DFT results

PBE run on PdNi in R-3m, (10-11) surface, 7.0 Å film finished: magnetic moment = 0.54 Bohr magnetons per atom
PBEsol run on Li2TaNbO6 in R-3, W substituting for Ta, 1 in 4 (remark: doubtful) finished: net spin magnetisation per cell = 0.231 Bohr magnetons, largest atomic spin magnetic moment = 0.057 Bohr magnetons
PBEsol run on AgCd₂Sc₃Sn₃ in Amm2 finished: average nearest-neighbor distance around Cd (CN = 12) = 3.150 Å
PET-OMAD-S+D3(BJ) (machine-learned potential) run on Al₄As₂PSb in Pm, Va(Al)× (next to 3 As and 1 Sb), 32-site supercell, all Δμ = 0 relative to the elemental phases finished: formation enthalpy = 2.66 eV
rev-vdW-DF2 run on Mo₂SeTe₃ in P3m1, Se(Mo)× (next to 3 Se and 3 Te), 24-site supercell, all Δμ = 0 relative to the elemental phases finished: formation enthalpy = 4.00 eV
PBE run on Al₁₀Cu₄Ru in R3̄m (remark: doubtful: it includes the strain energy of another functional's geometry) finished: formation energy = -0.16 eV atom⁻¹
PBE run on CoAl in C2/m finished: mean density of states in a window of roughly ±0.2 eV centred on EF = 0.640 states/eV per atom, average band velocity magnitude at EF = 2.792 10⁵ m/s, spin polarisation near the Fermi level = -23.74 %, largest atomic spin magnetic moment = 0.606 Bohr magnetons
LDA run on Sn2SiGeO8 in Immm finished: hole effective mass (harmonic mean over directions) = 1.334 m0, Hill shear modulus = 124.4 GPa, Young's modulus (Voigt–Reuss–Hill average) = 316.5 GPa, highest zone-center phonon frequency of the computed cell = 819.6 cm^-1